Computed values

| compound | system | method | remark | result |
|---|---|---|---|---|
| bare wurtzite ZnO(10-10) | surface O atom (bonded to 3 Zn, and to Si of the adsorbate; 0.2 Å above the adsorbate-free surface's top heavy atom) beside the adsorbed product of the step SiMe3(NMe2) → SiMe3* + NMe2*, coverage 0.75 per nm² | r2SCAN+rVV10 | the product may have lower forms | minimum O–Zn bond length 2.05 angstrom; maximum O–Zn bond length 2.17 angstrom; d(O–Si_ads) 1.69 angstrom |
| a-InGaZnO4 with OH coverage of 6.9 nm⁻² | surface O atom (bonded to 2 Zn, and to Si of the adsorbate; accepting an H bond from O; 0.8 Å below the adsorbate-free surface's top heavy atom) beside intact adsorbed SiF4, adsorbed at a surface density of 0.86 × 10¹⁴ per cm² | r2SCAN+rVV10 | one small patch, and a learned potential made the glass; the surface is metastable, as it has a lower form; a bond of the surface opens | minimum O–Zn bond length 2.00 angstrom; maximum O–Zn bond length 2.06 angstrom; d(O–Si_ads) 1.64 angstrom; hydrogen-bond distance to the H of the donor O–H group 1.64 angstrom |